First-principles data

DD-RSH-CAM predicts that CS14 in R-3m (at a pressure of 1 GPa) has a theoretical VBM–CBM gap of 4.3 eV.

HSE predicts that C2H8N6NiS2 in P21/c (at 4 GPa) has a theoretical VBM–CBM gap of 3.2 eV.

r²SCAN gives ordered Hg0.6Zn0.4S0.4Te0.6 in Imm2 (remark: doubtful: so small a gap may close between the k-points) a theoretical VBM–CBM gap of 0.1 eV.

HSE12s predicts that Mg4In3Ga in P4/mmm has a theoretical VBM–CBM gap of 0.0 eV.

r²SCAN predicts that MgCd6Se5Te2 in R3m has a theoretical VBM–CBM gap of 0.5 eV.

vdW-DF-cx predicts that IrTiY2Si2 in P-4m2 has a theoretical VBM–CBM gap of 0.0 eV.

HSE predicts that GaNa4Cl5 in C2/m (+2% isotropic strain within the (001) plane) has a theoretical VBM–CBM gap of 4.7 eV.

HSE predicts that SnScN2 in P4/mmm has a theoretical VBM–CBM gap of 0.0 eV.